{"compound": "Sn5F12", "space_group": "P21/c", "method": "r2SCAN meta-GGA", "bulk modulus K [GPa]": 12}
{"compound": "C5H10N7NaO2", "space_group": "P-1", "method": "r²SCAN+rVV10", "carbon 2p occupation number per atom": 2.7, "occupied C 2p band centre relative to the VBM [eV]": -4.69, "oxygen 2p occupation number per atom": 5.1, "occupied O 2p band centre relative to the VBM [eV]": -2.77, "nitrogen 2p occupation number per atom": 3.4, "occupied N 2p band centre relative to the VBM [eV]": -3.28}
{"compound": "Sc4Co2RhGa", "space_group": "R-3m", "method": "r2SCAN meta-GGA", "scandium 3d occupation number per atom": 1.9, "centre of gravity of the occupied Sc 3d states with respect to the Fermi energy [eV]": -1.90, "cobalt 3d occupation number per atom": 7.8, "centre of gravity of the occupied Co 3d states with respect to the Fermi energy [eV]": -1.93, "rhodium 4d occupation number per atom": 8.4, "centre of gravity of the occupied Rh 4d states with respect to the Fermi energy [eV]": -2.78}
{"compound": "Sc2CrMn3", "space_group": "C2", "method": "r2SCAN meta-GGA", "enthalpy of formation [eV atom⁻¹]": -0.09}
{"compound": "manganese(IV) selenite", "space_group": "P21/c", "method": "r²SCAN+U", "density of states effective mass for electrons [m₀]": 2.4, "N_c at 300 K [cm^-3]": 9.5e+19, "energy of the next same-spin conduction band above the lowest conduction band [eV]": 0.00, "ΔE from CBM to opposite-spin CBM [eV]": 0.89, "m_h* [m₀]": 3.4, "density-of-states mass m_d* for holes [m₀]": 3.3}
{"compound": "NbVSn", "space_group": "I4mm", "system": "119Sn Mössbauer spectrum", "method": "r2SCAN meta-GGA", "Sn IS vs. CaSnO3 or SnO2 [mm/s]": 1.58, "tin quadrupole splitting Δ [mm/s]": 0.88, "main component V_zz of the EFG tensor at Sn [×10²¹ V/m²]": -10.6, "EFG asymmetry (Sn)": 0.00}
{"compound": "potassium pyrovanadate", "space_group": "C2/m", "method": "r2SCAN meta-GGA", "density of states effective mass for electrons [m₀]": 5.0, "N_c at 300 K [cm^-3]": 2.8e+20, "energy of the next conduction band above the lowest one [eV]": 0.02, "m_h* [m₀]": 5.8, "density-of-states mass m_d* for holes [m₀]": 5.2, "effective density of states at the valence band edge at 300 K [cm^-3]": 3e+20}
{"compound": "MnPtCuZn", "space_group": "F-43m", "method": "r2SCAN meta-GGA", "Mn-3d N(E_F) per eV per Mn atom": 0.32, "Pt-5d N(E_F) per eV per Pt atom": 0.19, "Cu-3d N(E_F) per eV per Cu atom": 0.083, "Zn-3d N(E_F) per eV per Zn atom": 0.006}